transition-state theory with Eckart tunneling on PW6B95-D3(BJ)//ωB97X-D3(BJ) predicts that the gas-phase reaction Ta(NH<sub>2</sub>)<sub>2</sub>I<sub>3</sub> + NH<sub>3</sub> → Ta(NH<sub>2</sub>)<sub>3</sub>I<sub>2</sub> + HI (remark: the same calculation in ωB97M-V missed its lab check on rates) has a log10(k<sub>∞</sub>/cm³ molecule⁻¹ s⁻¹) at 100 °C of -18.4, a log10(k<sub>∞</sub>/cm³ molecule⁻¹ s⁻¹) at 200 °C of -17.4, a log10(k<sub>∞</sub>/cm³ molecule⁻¹ s⁻¹) at 300 °C of -16.7 and a log10(k<sub>∞</sub>/cm³ molecule⁻¹ s⁻¹) at 400 °C of -16.1.
transition-state theory with Eckart tunneling on ωB97M-V//ωB97X-D3(BJ) gives the gas-phase reaction WO<sub>2</sub>Cl<sub>2</sub> + CH<sub>3</sub>CH<sub>2</sub>OH → WO<sub>2</sub>(CH<sub>3</sub>CH<sub>2</sub>O)Cl + HCl (remark: this method missed its lab check on rates) a log10(k<sub>∞</sub>/cm³ molecule⁻¹ s⁻¹) at 100 °C of -17.1, a log10(k<sub>∞</sub>/cm³ molecule⁻¹ s⁻¹) at 200 °C of -16.7, a log10(k<sub>∞</sub>/cm³ molecule⁻¹ s⁻¹) at 300 °C of -16.4 and a log10(k<sub>∞</sub>/cm³ molecule⁻¹ s⁻¹) at 400 °C of -16.1.
transition-state theory with Eckart tunneling on r²SCAN-D4//ωB97X-D3(BJ) predicts that the gas-phase addition MoO2Cl2 + SiH3N(CH3)2 → MoO(N(CH3)2)(SiH3O)Cl2 (remark: not checked against measurements; may be far slower at low pressure) has a log10(k<sub>∞</sub>/cm³ molecule⁻¹ s⁻¹) at 100 °C of -17.8, a log10(k<sub>∞</sub>/cm³ molecule⁻¹ s⁻¹) at 200 °C of -17.5, a log10(k<sub>∞</sub>/cm³ molecule⁻¹ s⁻¹) at 300 °C of -17.3 and a log10(k<sub>∞</sub>/cm³ molecule⁻¹ s⁻¹) at 400 °C of -17.1.
transition-state theory with Eckart tunneling on PBE0-D3(BJ)//ωB97X-D3(BJ) gives the gas-phase silylation GeH4 + SiHCl3 → GeH3SiCl3 + H2 (remark: not checked against measurements) a log10(k<sub>∞</sub>/cm³ molecule⁻¹ s⁻¹) at 100 °C of -47.9, a log10(k<sub>∞</sub>/cm³ molecule⁻¹ s⁻¹) at 200 °C of -40.7, a log10(k<sub>∞</sub>/cm³ molecule⁻¹ s⁻¹) at 300 °C of -35.9 and a log10(k<sub>∞</sub>/cm³ molecule⁻¹ s⁻¹) at 400 °C of -32.5.
transition-state theory with Eckart tunneling on PW6B95-D3(BJ)//ωB97X-D3(BJ) predicts that the gas-phase protolysis WBr4F + HF → WBr3F2 + HBr (remark: the same calculation in ωB97M-V missed its lab check on rates; strong spin-orbit coupling is left out) has a log10(k<sub>∞</sub>/cm³ molecule⁻¹ s⁻¹) at 100 °C of -15.2, a log10(k<sub>∞</sub>/cm³ molecule⁻¹ s⁻¹) at 200 °C of -14.7, a log10(k<sub>∞</sub>/cm³ molecule⁻¹ s⁻¹) at 300 °C of -14.4 and a log10(k<sub>∞</sub>/cm³ molecule⁻¹ s⁻¹) at 400 °C of -14.2.
transition-state theory with Eckart tunneling on ωB97M-V//ωB97X-D3(BJ) predicts that the gas-phase oxidative-addition pathway from RhH(CO)<sub>3</sub> + HBr to RhH<sub>2</sub>Br(CO)<sub>3</sub> (remark: this method missed its lab check on rates; may be far slower at low pressure) has a log10(k<sub>∞</sub>/cm³ molecule⁻¹ s⁻¹) at 100 °C of -15.9, a log10(k<sub>∞</sub>/cm³ molecule⁻¹ s⁻¹) at 200 °C of -15.3, a log10(k<sub>∞</sub>/cm³ molecule⁻¹ s⁻¹) at 300 °C of -15.0 and a log10(k<sub>∞</sub>/cm³ molecule⁻¹ s⁻¹) at 400 °C of -14.7.
transition-state theory with Eckart tunneling on ωB97M-V//ωB97X-D3(BJ) predicts that the gas-phase formation of GeCl(CH<sub>3</sub>)<sub>3</sub> and Al(CH<sub>3</sub>)<sub>2</sub>Cl from GeCl<sub>2</sub>(CH<sub>3</sub>)<sub>2</sub> and Al(CH<sub>3</sub>)<sub>3</sub> via ligand exchange (remark: not checked against measurements) has a log10(k<sub>∞</sub>/cm³ molecule⁻¹ s⁻¹) at 100 °C of -24.5, a log10(k<sub>∞</sub>/cm³ molecule⁻¹ s⁻¹) at 200 °C of -22.6, a log10(k<sub>∞</sub>/cm³ molecule⁻¹ s⁻¹) at 300 °C of -21.3 and a log10(k<sub>∞</sub>/cm³ molecule⁻¹ s⁻¹) at 400 °C of -20.4.
transition-state theory with Eckart tunneling on ωB97M-V//ωB97X-D3(BJ) predicts that the gas-phase protolysis WH2Cp2 + CH3C(O)OH → WH(CH3C(O)O)Cp2 + H2 (remark: this method missed its lab check on rates) has a log10(k<sub>∞</sub>/cm³ molecule⁻¹ s⁻¹) at 100 °C of -36.6, a log10(k<sub>∞</sub>/cm³ molecule⁻¹ s⁻¹) at 200 °C of -31.9, a log10(k<sub>∞</sub>/cm³ molecule⁻¹ s⁻¹) at 300 °C of -28.8 and a log10(k<sub>∞</sub>/cm³ molecule⁻¹ s⁻¹) at 400 °C of -26.6.